Q: What does r²SCAN give for CuSO4 (cupric sulfate) (space group C2/c, #15)?
A: The highest phonon frequency ω_max is 1187 1/cm, the maximum ω_LO(Γ) is 1186 1/cm, the mean vibrational frequency is 496 1/cm, the Debye temperature from the mean phonon frequency is 952 K, the widest phononic band gap is 289 1/cm and the zero-point vibrational energy is 92.3 meV/atom.

Q: What does r2SCAN+U+rVV10 give for TiCl3 (titanous chloride) (space group C2/c, #15) (at 600 K)?
A: The upper cut-off frequency enclosing 50% of the integrated spectral thermal conductivity κ(ω) is 53 1/cm and the upper cut-off frequency enclosing 90% of the integrated spectral thermal conductivity κ(ω) is 137 1/cm.

Q: What does r²SCAN give for SrSnV2O8 (space group C2/c)?
A: The vibrational frequency with the highest IR intensity is 732 1/cm, the integrated intensity of the strongest infrared absorption band is 3107 km/mol, the total integrated IR intensity is 9807 km/mol and the highest longitudinal-optic (LO) polar mode frequency is 1000 1/cm.

Task: estimate the r²SCAN result for CaSnF6 (space group R-3, #148) (at 300 K).
Answer: lattice thermal conductivity along the a axis 1.2 W/(m·K), κ_ph ∥ b 1.2 W/(m·K) and c-axis phonon thermal conductivity k_ph 1.5 W/(m·K)

Task: estimate the r²SCAN result for Al2S3 (dialuminum trisulfide) (space group Cc, #9) (at 300 K).
Answer: single-grain lattice thermal conductivity κ_l (a axis, 100 nm grain) 5.4 W/(m·K), lattice contribution to the thermal conductivity along b within one grain of size 100 nm 4.2 W/(m·K) and single-grain lattice thermal conductivity κ_l (c axis, 100 nm grain) 7.2 W/(m·K)

Task: estimate the r2SCAN and r2SCAN+rVV10 result for Sr2CaAsN (space group P4/mmm, #123).
Answer: static relative permittivity 56.2

Q: What does r²SCAN give for Zr2CN (space group R-3m)?
A: The E_form is -1.53 eV atom⁻¹.

Task: estimate the r²SCAN result for Zr3Fe2Si3 (space group Cmcm, #63).
Answer: √⟨u_a²⟩ of Zr at 298 K 0.066 angstrom, square root of the b-axis mean-square displacement of Zr at 298 K 0.066 angstrom, root mean square atomic displacement (Zr, ∥ c, 298 K) 0.060 angstrom, √⟨u_a²⟩ of Fe at 298 K 0.071 angstrom, square root of the b-axis mean-square displacement of Fe at 298 K 0.067 angstrom and root mean square atomic displacement (Fe, ∥ c, 298 K) 0.066 angstrom

Q: What does HSE06+SOC give for electrons in PdSO4 (space group C2/c)?
A: The thermopower at 600 K for a doping level of 1e+18 cm⁻³ is -728 μV/K, the thermopower at 600 K for a doping level of 1e+19 cm⁻³ is -530 μV/K, the thermopower at 600 K for a doping level of 1e+20 cm⁻³ is -333 μV/K and the thermopower at 600 K for a doping level of 1e+21 cm⁻³ is -144 μV/K.

Q: What does r2SCAN+rVV10 give for Cs3SbS4 (cesium thioantimonate(V)) (space group Pnma, #62) (at 300 K)?
A: The frequency ω at which the normalized cumulative κ_L of 100 nm grains reaches 50% is 24 1/cm and the frequency ω at which the normalized cumulative κ_L of 100 nm grains reaches 90% is 66 1/cm.

Task: estimate the r2SCAN+rVV10 result for Ba4O3 (space group P-43m, #215).
Answer: E_form -2.30 eV atom⁻¹

Task: estimate the r2SCAN+rVV10 result for PdPS (space group Pbcn) (at 600 K).
Answer: cubic anharmonicity of the forces at classical thermal amplitudes as a percentage of the harmonic term 20, four-phonon percentage of the total scattering rate of heat-carrying phonons 11 and coherence contribution to lattice thermal conductivity in percent 1